First-principles data

near-interface W vacancy in the amorphous HfO₂/monolayer WS₂ stack, 3.1 Å into the monolayer WS2 from interface 2, at a site bonded to 6 S / HSE06+D3(BJ) (remark: one site in one model; the carrier is trapped on other atoms nearby; this method missed its lab check) / isotropic W-183 hyperfine coupling constant of the atom with the largest spin density, charge state -3 -11.3 MHz
pristine tungsten (100) surface, one impact of a neutral 25 eV He atom, incident along the normal, on a line that passes 1.18 Å from W at the top and 1.79 Å from W at the top, slab at 0 K, depths below the host's highest atom, negative above it / r2SCAN molecular dynamics (remark: one trajectory, not a mean) / shortest projectile–atom distance in the 212.7 fs snapshot 3.47 angstrom
initially bare Rh(111), after adsorbing 16.1 N per nm², 0.75 nm² cell / r2SCAN+rVV10 (remark: a rebuilt layer, which a real surface needn't reach; r2SCAN+rVV10's magnetism here may be an artefact) / back-bond scission count per cell 18
Ni(tmeda)Cl₂* + AlCl₂* -> Ni(tmeda)Cl* + AlCl₃* on the Al-terminated (101̄1) surface of Ni₂Al₃, tmeda: tetramethylethylenediamine / harmonic transition-state theory on RPBE//rev-vdW-DF2 / log10 k_fwd (s⁻¹ per site, unit coverages) at 200 °C 7.9 / log10 k_fwd (s⁻¹ per site, unit coverages) at 300 °C 8.7 / log10 k_fwd (s⁻¹ per site, unit coverages) at 400 °C 9.3 / log10 of the backward rate constant in site⁻¹ s⁻¹ at 300 °C and unit coverages 2.0
(0001)-oriented β-Si₃N₄ with 6.0 NH₂ and 6.0 NH surface species per nm², band of the N-H stretch of weakly hydrogen-bonded NH2 bonded to Hf and Si (the lower in wavenumber of 2 such; one mode per cell) at the reacting site after the step N-H* + HfBr4 → N-HfBr3* + HBr, 1.5 nm² cell / r2SCAN+rVV10 (remark: such values missed their lab check in r2SCAN+rVV10; the product may have lower forms) / band position (harmonic approximation) 3317 cm⁻¹ / harmonic band position after H → D exchange 2412 cm⁻¹
amorphous In-Ga oxide (In:Ga = 1:5), O atom (neighbours Ga at 1.83 Å (which has 4 O), Ga at 1.86 Å (4 O), In at 2.07 Å (5 O)), defect-free, quenched sample 6 / LAK ΔSCF on r2SCAN geometries (remark: not checked against measurements; a learned potential made the glass) / O 1s chemical shift in binding energy, referenced to the average of all O sites in the defect-free film -0.06 eV
alpha-Al₂O₃ [R3̄c, #167], substitutional niobium impurity at the aluminum site, charge 0, spin 1, about C3 symmetry, nucleus: Al with 6 O at 1.84 to 1.97 Å, 2.86 Å from the atom with the most spin, mean of 3 alike / PBEsol on HSE06 geometries (remark: the isotropic part lacks core polarization) / isotropic ²⁷Al HFCC 2.85 MHz / b(²⁷Al) = (A∥ − A_iso)/2 0.73 MHz
α-quartz SiO₂(0001) with 9.7 geminal SiOH/nm², band of the antisymmetric Si-O stretch of O bonded to two Si (one mode per cell) at the reacting site after the step O-H* + SiMe3(NMe2) → O-SiMe3* + HNMe2, 1.4 nm² cell / GGA-PBEsol (remark: not checked against measurements; the product may have lower forms) / IR intensity per cell with the field normal to the surface 200 km/mol